Computed values

DFT-r2SCAN run on ferroelectric lithium tantalate, Na_{Ta} center (remark: this charge state isn't settled) finished: Q_Bader(Na), q = +1 = 0.86 e
DFT-r2SCAN run on Zn₄SeS₃ (P4̄3m), Na_{Zn} center, an ordered alloy finished: Q_Bader(Na), q = -1 = 0.82 e